{"formula": "Sr4V4O11 (strontium vanadium oxide)", "sg": "Pm, #6", "xc": "DFT-HSE06", "site magnetic moment (max.) [μ_B]": 1.43, "net magnetization [T]": 0.00, "min(E_non-FM) − EFM [meV per magnetic atom]": -14}
{"formula": "Mg2MnPd6", "sg": "P42/mnm", "xc": "DFT-r2SCAN", "volume [Å³ per atom]": 15.2}
{"formula": "Gd2NCl3", "sg": "P-1, #2", "xc": "DFT-r2SCAN", "ρ [g cm⁻³]": 5.01, "formation energy with respect to competing phases [meV/atom]": 9, "cohesion energy [eV per atom]": 5.20}
{"formula": "Cu3ScO6 (copper scandium oxide)", "sg": "Cmmm, #65", "case": "(021) face", "xc": "DFT-r2SCAN", "r2SCAN E_ads(H2, molecular) [eV]": -0.10}
{"formula": "Y4Te3S2", "sg": "C2/m, #12", "xc": "DFT-r2SCAN", "shear modulus [GPa]": 28, "Young's modulus (Y) [GPa]": 71}
{"formula": "K-Ba-Pd compound KBa2Pd", "sg": "P-3m1, #164", "case": "(0001) face", "xc": "RPBE", "remark": "relaxed again to a volume 10% larger than its try's", "Ead of H using RPBE [eV]": -0.26, "Ead of S using RPBE [eV]": -2.334, "hydrogen adsorption energy minus sulfur adsorption energy calculated with the RPBE functional [eV]": 2.07}
{"formula": "Mg2CdZnS4 (magnesium cadmium zinc sulfide)", "sg": "I-42m, #121", "xc": "DFT-r2SCAN", "ρ [g cm⁻³]": 3.28, "formation energy with respect to competing phases [meV/atom]": 22, "cohesion energy [eV per atom]": 3.49}
{"formula": "V2Mo2C3 (vanadium molybdenum carbide)", "sg": "C2/m, #12", "xc": "DFT-r2SCAN", "smallest principal plasma frequency [eV]": 3.39, "maximum plasma frequency over all directions [eV]": 5.28, "plasma energy along the a direction [eV]": 3.42, "plasma energy along the b direction [eV]": 5.28, "c-axis plasma energy ħω_p [eV]": 3.68, "r.m.s. velocity on the Fermi surface [10⁵ m/s]": 3.79}
{"formula": "brownmillerite-type In2Sr2O5", "xc": "DD-r²SCANH with spin-orbit coupling", "calculated band gap [eV]": 3.38}
{"formula": "Ti-Ga compound Ti2Ga", "sg": "P63/mmc, #194", "case": "(10-12) face", "xc": "DFT-r2SCAN", "vacuum work function [eV]": 4.15}
{"formula": "Ce-Ni-Ga compound Ce2Ni4Ga3", "sg": "C2/m, #12", "case": "(001) face, slab: large", "xc": "RPBE", "Ead of C using RPBE [eV]": 2.07, "Ead of O using RPBE [eV]": -2.20, "carbon adsorption energy minus oxygen adsorption energy calculated with the RPBE functional [eV]": 4.27}
{"formula": "PbHfS3 (lead hafnium sulfide)", "sg": "Pnma, #62", "case": "start: r²SCAN", "xc": "GW (G0W0 from r²SCAN)", "calculated band gap [eV]": 2.06}